DFT results

scheelite LiLuF4, C2/c before relaxation by DFT (PBEsol) → relative energy vs. the I41/a polymorph 0.000 meV atom⁻¹